{"compound": "SnS2", "system": "freestanding sheet, bilayer, one layer rotated by 180°, S directly above S", "method": "LDA", "ionization energy [eV]": 6.9}
{"compound": "BiAsSe2Te", "system": "freestanding sheet, parallel bilayer, Te-on-Bi stacking", "method": "HSEsol", "remark": "doubtful", "ionization energy [eV]": 6.2}
{"compound": "CoBr2", "system": "freestanding sheet", "method": "HSEsol", "remark": "doubtful: the run may have ended in a false, metastable or unconverged electronic or spin state", "ionization energy [eV]": 7.3}
{"compound": "PtSe2", "system": "freestanding sheet, parallel bilayer, Se-on-Pt stacking", "method": "HSEsol", "ionization energy [eV]": 5.7}
{"compound": "MoSe2", "system": "freestanding sheet, bilayer, one layer rotated by 180°, Se directly above Se", "method": "HSE06@PBE", "ionization energy [eV]": 5.4}
{"compound": "Ge2SbBiSe5", "system": "freestanding sheet, bilayer, 0° twist, Se atop Se", "method": "r²SCAN+rVV10", "remark": "doubtful", "ionization energy [eV]": 5.3}
{"compound": "Ga2SeS", "system": "freestanding sheet, bilayer, one layer rotated by 180°, Se directly above S", "method": "LDA", "remark": "doubtful", "ionization energy [eV]": 6.1}
{"compound": "InS", "system": "freestanding sheet", "method": "rVV10", "ionization energy [eV]": 6.5}
{"compound": "HfSTe", "system": "freestanding sheet", "method": "PBE+D3(BJ)", "ionization energy [eV]": 5.2}
{"compound": "PtO2", "system": "freestanding sheet, double layer, interlayer rotation 180°, O over a subsurface O site", "method": "rSCAN", "ionization energy [eV]": 7.4}
{"compound": "SiSSe", "system": "freestanding sheet, parallel bilayer, Se-on-S stacking", "method": "HSE06@PBE", "remark": "doubtful", "ionization energy [eV]": 6.3}
{"compound": "BiSbSeTe2", "system": "freestanding sheet", "method": "r²SCAN+D3(BJ)", "remark": "doubtful", "ionization energy [eV]": 5.3}
{"compound": "WSe2", "system": "freestanding sheet", "method": "HSE06@PBE", "ionization energy [eV]": 5.3}
{"compound": "InGaSSe", "system": "sheet, two layers, parallel, Se over Ga", "method": "PBE+D3(BJ)", "remark": "doubtful", "ionization energy [eV]": 5.9}
{"compound": "WS2", "system": "freestanding sheet, bilayer, 0° twist, S atop S", "method": "rev-vdW-DF2", "ionization energy [eV]": 5.8}
{"compound": "GeBi2Te4", "system": "sheet, two layers, parallel, Te over Te", "method": "HSE06@PBE", "ionization energy [eV]": 5.3}